First-principles data

WC in P-6m2, WC-type structure, in tension along [2-1-13], other stresses relaxed
functional: r²SCAN
remark: past the first instability in r2SCAN
W-C bond length (most elongated bond of this type) under a tensile strain of 15%: 2.484 Å
W-C bond length (most elongated bond of this type) under a tensile strain of 17.5%: 2.535 Å
W-C bond length (most elongated bond of this type) under a tensile strain of 20%: 2.587 Å